Compound  System  Method  Remark  Change in adsorption energy relative to the clean surface (positive = weaker binding) [eV]
SiH(CH3)3 adsorbed on Mo(110) precovered with 5.3 I per nm²  1.12 nm² cell  r²SCAN+rVV10//rev-vdW-DF2  the same calculation in rev-vdW-DF2 missed its lab check on clean surfaces; an adsorbed state may be short-lived; it may split as it lands  0.19
HI* on tmm-precovered Ru(0001) (2.9 tmm/nm²)  1.02 nm² cell, tmm: trimethylenemethane  r²SCAN+rVV10//rev-vdW-DF2  the same calculation in rev-vdW-DF2 missed its lab check on clean surfaces; an adsorbed state may be short-lived; it binds differently on the clean surface  0.66
CH3CH2I adsorbed on Rh(111) precovered with hexafluoroacetylacetonate at 1.3 per nm²  1.57 nm² cell, hfac: hexafluoroacetylacetonate  RPBE//rev-vdW-DF2  the same calculation in rev-vdW-DF2 missed its lab check on clean surfaces; the clean surface's cell may differ in width  -0.07
BH2 on Me-amd-precovered Ir(111) (2.5 Me-amd/nm²)  1.61 nm² cell, Me-amd: N,N'-dimethylacetamidinate  optB88-vdW//rev-vdW-DF2  the same calculation in rev-vdW-DF2 missed its lab check on clean surfaces; the clean surface's cell may differ in width  0.16
AlH3(N(CH3)3) adsorbed on Al/Sc-terminated Al3Sc(111) precovered with 2.5 (MeCp) per nm²  surface cell area 2.03 nm²  RPBE//rev-vdW-DF2  the same calculation in rev-vdW-DF2 missed its lab check on clean surfaces; the surface itself rearranges; the layer rearranges into a higher form than its reference, and a lower one may exist; it may split as it lands; an adsorbed state may be short-lived; may include a further rebuilding of the surface; the clean surface's cell may differ in width; it binds differently on the clean surface  1.21
atomic Co adsorbed on Al/Co-terminated CoAl(110) precovered with 2.2 I per nm²  surface cell area 0.91 nm²  optB88-vdW//rev-vdW-DF2  the same calculation in rev-vdW-DF2 missed its lab check on clean surfaces; the program warned about an electronic state  0.05
SiHI3 adsorbed on Ni-terminated δ-Ni2Si(100) (axes b < a < c) precovered with 15.3 Si per nm²  1.05 nm² cell  optB88-vdW//rev-vdW-DF2  the same calculation in rev-vdW-DF2 missed its lab check on clean surfaces; an adsorbed state may be short-lived; it may split as it lands; the clean surface was searched harder than the layer; it binds differently on the clean surface  1.42